DFT results

1. Ti$_{3}$Mo$_{3}$C$_{4}$N$_{2}$ in P4mm, No. 99: HISS volume 9.8 Å³/atom